Calculated properties

According to PBEsol, orthorhombic IrRh3 [Pmmm] has an average DOS within approximately ±0.2 eV of the Fermi level of 1.191 states/eV per atom and an avg. Fermi velocity v_F of 4.433 10⁵ m/s. At the r2SCAN+rVV10 level, a (110) slab of tetragonal V5CoPt4 [P4/mmm] (5.6 Å film) shows an average DOS within approximately ±0.2 eV of the Fermi level of 1.066 states/eV per atom. According to HSE06, a (110) slab of tetragonal Zr5VRu4 [P4/mmm] (9.1 Å film) has an average DOS within approximately ±0.2 eV of the Fermi level of 0.492 states/eV per atom, a spin polarization ratio near the Fermi energy of 3.76 % and a highest spin magnetic moment among all atomic sites of 2.785 Bohr magnetons. At the HSE06 level, the (101) surface of Ir3Si [I4/mcm] (6.6 Å film) shows an average DOS within approximately ±0.2 eV of the Fermi level of 0.471 states/eV per atom. According to WC, a (10-10) slab of rhombohedral Mg5In [R32] (4.7 Å film) has an average DOS within approximately ±0.2 eV of the Fermi level of 0.594 states/eV per atom. According to HSE06, YMnFeGe2 [I-4m2] has an average DOS within approximately ±0.2 eV of the Fermi level of 0.229 states/eV per atom, a spin polarization ratio near the Fermi energy of -25.51 % and a highest spin magnetic moment among all atomic sites of 3.932 Bohr magnetons. According to r2SCAN, the (110) surface of IrRhZnAl [F-43m] (4.2 Å film) has an average DOS within approximately ±0.2 eV of the Fermi level of 0.741 states/eV per atom. According to HLE17, tetragonal SrCo2GeP [I4mm] has an average DOS within approximately ±0.2 eV of the Fermi level of 0.660 states/eV per atom. According to r2SCAN, a (110) slab of tetragonal WPd3Cu2 [P4/mmm] (5.9 Å film) has an average DOS within approximately ±0.2 eV of the Fermi level of 0.539 states/eV per atom. At the rev-vdW-DF2 level, a (111) slab of Ir3Rh (about 9 Å thick, with Zr for the outermost Rh) (remark: doubtful) shows an average DOS within approximately ±0.2 eV of the Fermi level of 0.895 states/eV per atom. At the r2SCAN+D4 level, hexagonal MgAl2B6 [P6/mmm] shows an average DOS within approximately ±0.2 eV of the Fermi level of 0.084 states/eV per atom. According to HSE06, a (111) slab of Y2FeGa6 (about 15 Å thick (on the ordered crystal's own axes), with In for the outermost Ga) has an average DOS within approximately ±0.2 eV of the Fermi level of 0.222 states/eV per atom, a spin polarization ratio near the Fermi energy of -7.28 % and a highest spin magnetic moment among all atomic sites of 2.851 Bohr magnetons. According to N12, rhombohedral AgSnBi [R-3m] has an average DOS within approximately ±0.2 eV of the Fermi level of 0.303 states/eV per atom. According to r2SCAN+SOC, tetragonal In8Se [I4/mmm] has an average DOS within approximately ±0.2 eV of the Fermi level of 0.440 states/eV per atom. According to v2-sregTM, a (101) slab of Zr6C2N (about 10 Å thick ({301} on the underlying tetragonal axes)) has an average DOS within approximately ±0.2 eV of the Fermi level of 0.725 states/eV per atom. At the r2SCAN level, a (110) slab of tetragonal Pd8In [I4/mmm] (5.9 Å film) shows an average DOS within approximately ±0.2 eV of the Fermi level of 1.199 states/eV per atom. According to HSE06, a (11-20) slab of hexagonal ScAgGe [P-6m2] (6.5 Å film) has an average DOS within approximately ±0.2 eV of the Fermi level of 0.378 states/eV per atom. At the HSE06 level, a (101) slab of tetragonal Sc2HfIn3 [P4/mmm] (6.1 Å film) shows an average DOS within approximately ±0.2 eV of the Fermi level of 0.557 states/eV per atom. At the HSE06 level, a (010) slab of orthorhombic Hf2ZrTiN2 [Amm2] (11.2 Å film) shows an average DOS within approximately ±0.2 eV of the Fermi level of 0.479 states/eV per atom. According to BLYP, a (001) slab of Ni2AuCu8 (about 11 Å thick (on the ordered crystal's own axes)) has an average DOS within approximately ±0.2 eV of the Fermi level of 0.444 states/eV per atom. According to HSE06, a (10-10) slab of ZrNi2Si (about 10 Å thick (on the ordered crystal's own axes)) has an average DOS within approximately ±0.2 eV of the Fermi level of 0.471 states/eV per atom. According to r2SCAN+SOC, tetragonal CaGa3Al [I4mm] has an average DOS within approximately ±0.2 eV of the Fermi level of 0.178 states/eV per atom. At the r2SCAN level, tetragonal LaRhSiN [P4/nmm] shows an average DOS within approximately ±0.2 eV of the Fermi level of 0.332 states/eV per atom. At the r2SCAN level, a (001) slab of orthorhombic Sc5TiIn6 [Immm] (13.3 Å film) shows an average DOS within approximately ±0.2 eV of the Fermi level of 0.606 states/eV per atom, a spin polarization ratio near the Fermi energy of 23.62 % and a highest spin magnetic moment among all atomic sites of 1.454 Bohr magnetons. According to r2SCAN, a (101) slab of tetragonal Ta4VMn5 [P4/mmm] (11.7 Å film) has an average DOS within approximately ±0.2 eV of the Fermi level of 0.499 states/eV per atom. According to PBEsol, a (100) slab of orthorhombic YCo2AlC [Cmcm] (3.8 Å film) (remark: doubtful) has an average DOS within approximately ±0.2 eV of the Fermi level of 0.866 states/eV per atom. According to HISS, tetragonal Nb2Ru3In [P4/mmm] has an average DOS within approximately ±0.2 eV of the Fermi level of 0.437 states/eV per atom. According to LDA, a (101) slab of tetragonal AgSn4 [P4/nbm] (8.8 Å film) (remark: doubtful) has an average DOS within approximately ±0.2 eV of the Fermi level of 0.386 states/eV per atom. According to r2SCAN, a (110) slab of cubic ScAgZn2 [F-43m] (4.5 Å film) (remark: doubtful) has an average DOS within approximately ±0.2 eV of the Fermi level of 0.503 states/eV per atom. At the HSE06 level, a (100) slab of tetragonal Ba2CuN2 [I4/mmm] (6.0 Å film) shows an average DOS within approximately ±0.2 eV of the Fermi level of 0.456 states/eV per atom. At the r2SCAN level, orthorhombic Au3Sb2 [Ibam] shows an average DOS within approximately ±0.2 eV of the Fermi level of 0.394 states/eV per atom. According to rev-vdW-DF2, tetragonal CdO [I4/mcm] has an average DOS within approximately ±0.2 eV of the Fermi level of 0.103 states/eV per atom.